| compound | space group | method | result |
|---|---|---|---|
| Mg30NiAlO32 | P4/mmm | r²SCAN+U | computed band gap 1.22 eV |
| Ti<sub>4</sub>Ni<sub>15</sub>Sb | P4/mmm | r2SCAN | mean Bader charge (Ti) 1.46 e; mean Bader charge (Ni) -0.41 e; mean Bader charge (Sb) 0.28 e |
| KBa<sub>2</sub>ReN<sub>4</sub> | P2<sub>1</sub> | r2SCAN | volume 20.0 Å³/atom |
| RbSiSe<sub>3</sub> | P-1 | r²SCAN+rVV10 | mean Bader charge (Rb) 0.82 e; mean Bader charge (Si) 2.19 e; mean Bader charge (Se) -1.00 e |
| Na<sub>3</sub>Rh<sub>3</sub>PuS<sub>8</sub> | R-3m | HSE06 | computed least direct gap 1.72 eV |
| MgCrTeO6 | P-31c | r2SCAN | mean Bader charge (Mg) 1.75 e; mean Bader charge (Cr) 2.09 e; mean Bader charge (Te) 3.42 e; mean Bader charge (O) -1.21 e |
| Y<sub>3</sub>AsP<sub>2</sub> | I4/mmm | r2SCAN | mean Bader charge (Y) 1.85 e; mean Bader charge (As) -1.80 e; mean Bader charge (P) -1.88 e |
| SrLaCuGaO5 | Cc | r2SCAN | bulk modulus 120 GPa |